orthorhombic SnGeSc4Te8 in C222, +3% equibiaxial strain in (001) by LDA (remark: doubtful: the gap is so narrow that the bands may be crossed or inverted) => calculated minimum direct band gap 0.128 eV
orthorhombic Ca2PbSn5 in Pmmm, +3% [100]/[001] shear strain by PBEsol => average distance from each atom to its closest neighbor 3.278 Å, shortest center-to-vertex distance in the Sn coordination polyhedron 3.264 Å, longest Sn–X distance (X = first-shell neighbor) 3.423 Å